Calculated properties

formula; system; functional; remark; log10 of the rate constant of the reaction from the adsorbed state in s⁻¹ (250 °C)
dried amorphous SiO2, with strained, exposed Si and 1.4 free OH per nm²; reaction HfCl4 → HfCl3* + Cl*, 1.45 nm² cell, gas at 10 Pa; transition-state theory on ωB97M-V//r²SCAN+rVV10; "r2SCAN+rVV10 missed its lab check on sticking probabilities; one patch of a glass that a learned potential made; other bonds change too; the slab has a lower form; with estimated vibrations"; 3.4
amorphous HfO2 surface bearing 6.7 OH groups per nm²; "reaction O-H* + HfCpCl3 → O-Hf(C5H5)Cl2* + HCl (HfCpCl3 = trichloro(cyclopentadienyl)hafnium) at a full inhibitor layer of aniline (bound by aniline + OH* → C6H6N* + H2O; 4.2 per nm²), less one molecule per cell,, 1.19 nm² cell, gas at 10 Pa"; transition-state theory on HSE06-D3(BJ)//r²SCAN+rVV10; "not checked against measurements; from a constrained structure, not a true saddle; one patch of a glass that a learned potential made; the true top may be higher; with estimated vibrations"; 0.9